First-principles data

Y on Al's site next to Zn on Al's site in alpha-Al2O3 (space group R-3c) (charge 0, spin 1/2, about C1 symmetry, nucleus: O with 4 Al at 1.86 to 2.00 Å, 2.48 Å from the atom with the most spin) was studied in PBEsol on HSE06 geometries, where its ¹⁷O A_iso equals -8.01 MHz, its electron–nuclear dipolar coupling constant T for ¹⁷O (A∥ = A_iso + 2T) equals -16.7 MHz and its net spin within the atom's Voronoi cell equals 0.102 electrons.

La on Zr's site next to Nb on Zr's site in monoclinic ZrO2 (space group P21/c) (charge -1, spin 1/2, about C1 symmetry, nucleus: O with 3 Zr at 2.08 to 2.35 Å, 1 Nb at 2.25 Å and 1 O at 2.39 Å, 2.25 Å from the atom with the most spin) was studied in DD-PBE0 on HSE06 geometries, where its ¹⁷O A_iso equals -0.03 MHz, its electron–nuclear dipolar coupling constant T for ¹⁷O (A∥ = A_iso + 2T) equals -3.04 MHz and its net spin within the atom's Voronoi cell equals 0.028 electrons.

Within hybrid DFT (HSE06), substitutional selenium on the oxygen site in monoclinic HfO2 (charge +1, spin 1/2, on the O site with 3 Hf at a mean 2.08 Å, about C1 symmetry, nucleus: O with 3 Hf at 2.05 to 2.25 Å, 2.44 Å from the atom with the most spin) (remark: this charge is never the stable one) is found to have a ¹⁷O A_iso of -44.6 MHz, an electron–nuclear dipolar coupling constant T for ¹⁷O (A∥ = A_iso + 2T) of -35.2 MHz, an e²qQ/h for ¹⁷O of -1.85 MHz, an asymmetry parameter of the electric-field-gradient (EFG) tensor of 0.46, a net spin within the atom's Voronoi cell of 0.209 electrons and a PAW-sphere s spin population of the atom of 0.007 electrons.

Within DD-PBE0 on HSE06 geometries, substitutional aluminum on the germanium site complexed with an oxygen vacancy defect in quartz-type GeO2 (charge 0, spin 1/2, about C1 symmetry, nucleus: O with 2 Ge at 1.74 Å, 4.43 Å from the atom with the most spin) is found to have a ¹⁷O A_iso of -6.97 MHz, an electron–nuclear dipolar coupling constant T for ¹⁷O (A∥ = A_iso + 2T) of -0.95 MHz, an e²qQ/h for ¹⁷O of -7.67 MHz and a net spin within the atom's Voronoi cell of 0.006 electrons.

Within hybrid DFT (HSE06), substitutional indium on the gallium site complexed with an oxygen vacancy defect in β-Ga2O3 (charge +1, spin 1/2, on the Ga site with 4 O at a mean 1.84 Å and the O site with 3 Ga at a mean 1.91 Å, about Cs symmetry, nucleus: O with 3 Ga at 1.85 to 1.90 Å, 3.37 Å from the atom with the most spin, mean of 2 alike) (remark: this charge is never the stable one) is found to have a ¹⁷O A_iso of -17.3 MHz, an electron–nuclear dipolar coupling constant T for ¹⁷O (A∥ = A_iso + 2T) of -3.03 MHz, an e²qQ/h for ¹⁷O of 6.97 MHz, an asymmetry parameter of the electric-field-gradient (EFG) tensor of 0.21, a net spin within the atom's Voronoi cell of 0.024 electrons and a PAW-sphere s spin population of the atom of 0.002 electrons.

Substitutional gallium on the hafnium site complexed with substitutional silicon on the hafnium site in ordered Hf0.5Zr0.5O2 (space group Pc, No. 7) (polar orthorhombic phase, Hf and Zr in alternate (001) planes, charge 0, spin 1/2, about C1 symmetry, nucleus: O with 1 Si at 1.74 Å and 1 Zr at 2.39 Å, with the most spin) was studied in PBEsol on HSE06 geometries (remark: a lower, rearranged state exists), where its ¹⁷O A_iso equals -28.9 MHz, its electron–nuclear dipolar coupling constant T for ¹⁷O (A∥ = A_iso + 2T) equals -92.9 MHz, its e²qQ/h for ¹⁷O equals -8.44 MHz and its net spin within the atom's Voronoi cell equals 0.600 electrons.

Within PBEsol on HSE06 geometries, substitutional copper on the yttrium site in bixbyite Y2O3 (charge 0, spin 1, on the Y site with 6 O at a mean 2.28 Å, about S6 symmetry, nucleus: O with 1 Cu at 2.13 Å and 3 Y at 2.28 to 2.32 Å, 2.13 Å from the atom with the most spin, mean of 6 alike) is found to have a ¹⁷O A_iso of -18.5 MHz, an electron–nuclear dipolar coupling constant T for ¹⁷O (A∥ = A_iso + 2T) of -13.2 MHz, an e²qQ/h for ¹⁷O of -4.71 MHz and a net spin within the atom's Voronoi cell of 0.174 electrons.

Within DD-PBE0 on HSE06 geometries, Mg on Ti's site next to Mg on Ti's site in rutile TiO2 (space group P42/mnm) (charge -1, spin 1/2, about C1 symmetry, nucleus: O with 3 Ti at 1.91 to 2.05 Å, 2.94 Å from the atom with the most spin) (remark: this charge is never the stable one) is found to have a ¹⁷O A_iso of -3.52 MHz, an electron–nuclear dipolar coupling constant T for ¹⁷O (A∥ = A_iso + 2T) of -5.47 MHz, an e²qQ/h for ¹⁷O of 1.78 MHz and a net spin within the atom's Voronoi cell of 0.031 electrons.

Within hybrid DFT (HSE06), substitutional iridium on the silicon site in low quartz (SiO2) (charge -1, spin 1, about C2 symmetry, nucleus: O with 2 Si at 1.59 to 1.61 Å, 4.35 Å from the atom with the most spin, mean of 2 alike) is found to have a ¹⁷O A_iso of -0.59 MHz, an electron–nuclear dipolar coupling constant T for ¹⁷O (A∥ = A_iso + 2T) of -0.17 MHz, an e²qQ/h for ¹⁷O of -5.28 MHz, an asymmetry parameter of the electric-field-gradient (EFG) tensor of 0.19, a net spin within the atom's Voronoi cell of 0.002 electrons and a p contribution to the site's PAW-sphere spin magnetisation of 0.001 electrons.

Substitutional bismuth on the indium site in bixbyite In2O3 (charge +1, spin 1/2, on the In site with 6 O at a mean 2.19 Å, about C2 symmetry, nucleus: O with 1 Bi at 2.17 Å and 3 In at 2.21 to 2.26 Å, 2.17 Å from the atom with the most spin, mean of 2 alike) was studied in PBEsol on HSE06 geometries, where its ¹⁷O A_iso equals -48.3 MHz, its electron–nuclear dipolar coupling constant T for ¹⁷O (A∥ = A_iso + 2T) equals -18.7 MHz, its e²qQ/h for ¹⁷O equals -2.85 MHz and its net spin within the atom's Voronoi cell equals 0.119 electrons.

Within hybrid DFT (HSE06), substitutional niobium on the magnesium site in rock-salt MgO (charge +1, spin 1, about D4h symmetry, nucleus: O with 6 Mg at 2.07 to 2.11 Å, 4.71 Å from the atom with the most spin, mean of 8 alike) is found to have a ¹⁷O A_iso of -0.33 MHz, an electron–nuclear dipolar coupling constant T for ¹⁷O (A∥ = A_iso + 2T) of -0.14 MHz, an e²qQ/h for ¹⁷O of 0.13 MHz, an asymmetry parameter of the electric-field-gradient (EFG) tensor of 0.09 and a net spin within the atom's Voronoi cell of 0.001 electrons.

Substitutional phosphorus on the silicon site complexed with a zirconium vacancy defect in zircon-type ZrSiO4 (charge 0, spin 1/2, about C1 symmetry, nucleus: O with 1 Si at 1.70 Å and 1 Zr at 2.38 Å, with the most spin) was studied in r2SCAN on HSE06 geometries (remark: this charge is never the stable one; in a test radical the isotropic part was over 25% off the all-electron value), where its ¹⁷O A_iso equals -89.6 MHz and its electron–nuclear dipolar coupling constant T for ¹⁷O (A∥ = A_iso + 2T) equals -123 MHz.